Simulation summary

At the r2SCAN ΔSCF on r2SCAN+rVV10 geometries level, an F atom (bonded to 2 Pd of the surface) of reacted ClF3 (split into Cl (on Pd) and 3 × F (on Pd)) on clean Pd(111) surface (coverage = 0.95/nm2) (remark: not checked against measurements; other products may be lower) shows a core-level F 1s binding-energy shift (relative to F bonded to Cl in gaseous ClF3, a mean over 3 such atoms, after adding the adsorbate-free surface's work function) of -6.02 eV, an initial-state part of the F 1s shift (relative to F bonded to Cl in gaseous ClF3, a mean over 3 such atoms, after adding the adsorbate-free surface's work function) of -2.21 eV and a final-state (screening) part of the F 1s shift (relative to F bonded to Cl in gaseous ClF3, a mean over 3 such atoms, after adding the adsorbate-free surface's work function) of -3.81 eV.
According to r2SCAN on HSE06 geometries, Tc at the Ga position in InGaZnO4 (P2/m, #10) (Ga and Zn ordered in rows, charge 0, spin 2, about Cs symmetry, nucleus: In with 6 O at 2.15 to 2.29 Å, 3.77 Å from the atom with the most spin) (remark: the isotropic part lacks core polarization) has an isotropic ¹¹⁵In hyperfine coupling a of 14.0 MHz and an axial ¹¹⁵In hyperfine coupling b (A∥ = a + 2b) of 0.78 MHz.